Crystal; Symmetry; Case; Theory; Remark; Calculated bandgap energy [eV]
TaNb2WC4; Pmm2; +1.5% biaxial strain in the (001) plane; PBEsol; -; 0.00
InGaSSe; -; sheet, +1.5% biaxial strain in its plane; PBEsol; -; 1.36
In2AlN3; Cmc21; -; HSE06@PBE; -; 1.45
TaGe2Sb; R3m; biaxially strained by +3% in the (0001) plane; r2SCAN+rVV10; -; 0.00
Pb5Mg3S7Se; R3m; biaxially strained by -0.8% in the (0001) plane; r²SCAN; doubtful: the gap is so narrow that the bands may be crossed or inverted; 0.13
Mo4SSe7; Cm; at 2 GPa; r2SCAN+rVV10; -; 0.81
MoSBr; F-43m; -; HSE06@PBE; -; 1.68
PbZrBa2O6; P4/mmm; -3% [001] uniaxial strain; GLLB-SC; -; 1.97
ZnMn3N; Pm-3m; biaxially strained by -1% in the (001) plane; PBE; -; 0.00
NbWMo2S8; Cm; +2.4% uniaxial strain along [010]; GFN1-xTB (tight binding); -; 0.00
VSrEuO4; I4mm; +1% [100] uniaxial strain; PBEsol; -; 0.00
alpha-beryllium dichloride; -; -; GW (G0W0 from PBE); -; 9.24